First-principles data

## C15 HfCo2 [Fd-3m]
PBEsol+DMFT at 600 K with a fixed double counting, paramagnetic results
DMFT-calculated electronic gap of the paramagnet: 0.0 eV
DMFT mass enhancement 1/Z: 1.43
linear specific-heat coefficient γ (DMFT, per f.u.): 16.2 mJ/(mol K²)
maximum instantaneous local moment along a single axis (DMFT): 1.49 μB
largest screened local moment along one axis from paramagnetic DMFT: 0.29 μB

## Pd₂RaP₄ [I4/mmm, #139], u: 2.1, j: 0.7, double counting: fixed, bands: pbesol, kelvin: 600
PBEsol+DMFT at 600 K with U = 2.1 eV, J = 0.7 eV and a fixed double counting, paramagnetic results
DMFT-calculated electronic gap of the paramagnet: 0.0 eV
DMFT mass enhancement 1/Z: 1.00
linear specific-heat coefficient γ (DMFT, per f.u.): 4.8 mJ/(mol K²)
largest screened local moment along one axis from paramagnetic DMFT: 0.01 μB
maximum instantaneous local moment along a single axis (DMFT): 0.787 μB